Calculated properties

| formula | system | functional | remark | result |
|---|---|---|---|---|
| amorphous InGaZnO4 | O atom (bonded to 1 In, 1 Ga and 1 Zn; 3.55 Å from the defect) at an O vacancy holding one H (charge -1; as H on metal; the missing O was bonded to 2 In and 2 Zn; nearest metals Zn at 1.8 Å, Zn at 2.0 Å, In at 2.1 Å, In at 2.6 Å and Zn at 3.8 Å) | r²SCAN | such values missed their lab check; a learned potential made the glass; it may ionize in a larger cell; metals trap two of the electrons, and in HSE06 such forms are almost never as stable as charge +1; the sign means little, as η is near 1 | quadrupole coupling C_Q of ¹⁷O -4.31 MHz; field-gradient asymmetry η 0.98 |
| amorphous In-Ga-Zn-O (In:Ga:Zn = 10:1:1) | O atom (bonded to 4 In at 2.10 to 2.45 Å), defect-free, melt-quenched sample 6 | r²SCAN with semicore states | such values missed their lab check; a learned potential made the glass | quadrupole coupling C_Q of ¹⁷O 2.47 MHz |
| a-In-Zn-O (cation ratio In:Zn = 1:5) | O atom (bonded to 1 In and 3 Zn; 3.73 Å from the defect) at interstitial H (charge -1; as H on metal; nearest metals Zn at 1.7 Å, Zn at 1.7 Å, Zn at 1.9 Å, Zn at 3.1 Å and Zn at 3.2 Å) | LAK on r²SCAN geometries | such values missed their lab check; a learned potential made the glass; usually not the lowest form at this charge; the sign means little, as η is near 1 | quadrupole coupling C_Q of ¹⁷O 0.94 MHz |
| a-In-Ga-O (cation ratio In:Ga = 1:1) | O atom (bonded to 1 In and 2 Ga at 1.79 to 2.18 Å), defect-free, melt-quenched sample 5 | r²SCAN with semicore states | such values missed their lab check; a learned potential made the glass | quadrupole coupling C_Q of ¹⁷O 5.10 MHz |
| amorphous In-Ga-Zn-O (In:Ga:Zn = 2:1:3) | O atom (bonded to 1 In and 3 Zn; 3.61 Å from the defect) at an O vacancy holding one H (charge -1; as H on metal; the missing O was bonded to 1 In and 3 Zn; nearest metals Zn at 2.0 Å, Zn at 2.2 Å, In at 2.2 Å, Zn at 2.4 Å and Zn at 3.2 Å) | HSE06 on r²SCAN geometries | such values missed their lab check; a learned potential made the glass; it may ionize in a larger cell; metals trap two of the electrons, and in HSE06 such forms are almost never as stable as charge +1 | quadrupole coupling C_Q of ¹⁷O -1.34 MHz |
| amorphous In-Zn oxide (In:Zn = 2:1) | O atom (bonded to 2 In and 2 Zn; 3.50 Å from the defect) at an O vacancy holding two H (charge +2; as one H on metal and a hydroxyl; the missing O was bonded to 1 In and 2 Zn; nearest metals Zn at 1.7 Å, In at 2.1 Å, Zn at 2.5 Å, In at 3.4 Å and In at 3.5 Å) | LAK on r²SCAN geometries | such values missed their lab check; a learned potential made the glass | quadrupole coupling C_Q of ¹⁷O -2.97 MHz |
| amorphous In-Ga-Zn-O (In:Ga:Zn = 3:2:1) | O atom (bonded to 2 In, 1 Ga and 1 Zn; 3.32 Å from the defect) at an O vacancy holding one H (charge -1; as H on metal; the missing O was bonded to 2 In and 2 Ga; nearest metals Ga at 1.6 Å, In at 2.1 Å, Ga at 2.2 Å, In at 2.8 Å and Zn at 3.4 Å) | HSE06 on r²SCAN geometries | such values missed their lab check; a learned potential made the glass; it may ionize in a larger cell; metals trap two of the electrons, and in HSE06 such forms are almost never as stable as charge +1 | quadrupole coupling C_Q of ¹⁷O -2.57 MHz |
| a-In-Ga-O (cation ratio In:Ga = 2:1) | O atom (bonded to 1 In and 2 Ga at 1.86 to 2.10 Å), defect-free, melt-quenched sample 7 | LAK on r²SCAN geometries | such values missed their lab check; a learned potential made the glass | quadrupole coupling C_Q of ¹⁷O 4.09 MHz |
| amorphous In-Ga-Zn-O (In:Ga:Zn = 4:1:1) | O atom (bonded to 3 In; 2.73 Å from the defect) at an O vacancy (charge 0; the missing O was bonded to 4 In; nearest metals In at 1.8 Å, In at 2.0 Å, In at 2.4 Å, In at 2.7 Å and In at 3.6 Å) | HSE06 on r²SCAN geometries | such values missed their lab check; a learned potential made the glass; it may ionize in a larger cell | quadrupole coupling C_Q of ¹⁷O 5.36 MHz |
| amorphous Ga2O3 | O atom (bonded to 3 Ga; 3.80 Å from the defect) at an O vacancy (charge +2; the missing O was bonded to 3 Ga; nearest metals Ga at 2.0 Å, Ga at 2.2 Å, Ga at 2.6 Å, Ga at 3.1 Å and Ga at 3.4 Å) | HSE06 on r²SCAN geometries | such values missed their lab check; a learned potential made the glass | quadrupole coupling C_Q of ¹⁷O 6.02 MHz |
| amorphous In-Ga-Zn-O (In:Ga:Zn = 2:1:2) | O atom (bonded to 2 In and 1 Zn; to 3 In and 1 Zn without the defect; 3.48 Å from the defect) at an O vacancy (charge +2; the missing O was bonded to 2 In, 1 Ga and 1 Zn; nearest metals Ga at 1.6 Å, Zn at 2.1 Å, In at 2.6 Å, In at 2.8 Å and Zn at 3.4 Å) | HSE06 on r²SCAN geometries | such values missed their lab check; a learned potential made the glass | quadrupole coupling C_Q of ¹⁷O 5.87 MHz |
| a-Ga-Zn-O (cation ratio Ga:Zn = 5:1) | O atom (bonded to 2 Ga and 1 Zn; 3.60 Å from the defect) at interstitial H (charge +1; as a hydroxyl; nearest metals Ga at 2.4 Å, Ga at 2.5 Å, Ga at 2.9 Å, Ga at 3.0 Å and Ga at 3.0 Å) | LAK on r²SCAN geometries | such values missed their lab check; a learned potential made the glass | quadrupole coupling C_Q of ¹⁷O 4.37 MHz |